Calculated properties

Rh9Co2Fe (P4/mmm) | r2SCAN | Fermi-level DOS projected onto Fe 3d orbitals (per eV per Fe atom): 0.35 | Fermi-level DOS projected onto Co 3d orbitals (per eV per Co atom): 0.85 | Fermi-level DOS projected onto Rh 4d orbitals (per eV per Rh atom): 0.81
InPd5Sb (P4/mmm) | r2SCAN | density of states at the Fermi energy including spin-orbit interaction: 0.17 per eV per atom
Co2HfSc (P4/mmm) | r2SCAN | on-site magnetic moment m_Sc: -0.29 μB | on-site magnetic moment m_Hf: -0.27 μB | on-site magnetic moment m_Co: 1.24 μB
BiCsSe2 (R3m) | r²SCAN shifted to the HSE06 gap with spin–orbit coupling | computed optical absorption onset relative to E_g: 0.38 eV | direct absorption onset at α = 10 μm⁻¹: 1.85 eV | direct absorption coefficient at 589 nm: 18 per μm | maximum theoretical PV efficiency for a 0.5-micrometer-thick absorber (direct absorption only): 21.8 %
NiPdCuGa (F-43m) | r2SCAN | number of 3d electrons per nickel atom in filled states: 8.9 | mean energy of the filled nickel 3d states measured from the Fermi level: -1.67 eV | number of 4d electrons per palladium atom in filled states: 9.3 | mean energy of the filled palladium 4d states measured from the Fermi level: -3.82 eV | number of 3d electrons per copper atom in filled states: 9.7 | mean energy of the filled copper 3d states measured from the Fermi level: -2.85 eV
MgPt5Sb (P4/mmm) | r2SCAN | average interband ε₂ between 800 and 2500 nm: 40
La4ON3 (Cmmm) | r2SCAN | E_form: -2.0 eV atom⁻¹
Ga7Ni2Sc3 (Cmmm) | r2SCAN | Fermi-level DOS projected onto Sc 3d orbitals (per eV per Sc atom): 0.71 | Fermi-level DOS projected onto Ni 3d orbitals (per eV per Ni atom): 0.47 | Fermi-level DOS projected onto Ga 4s orbitals (per eV per Ga atom): 0.029 | Fermi-level DOS projected onto Ga 4p orbitals (per eV per Ga atom): 0.27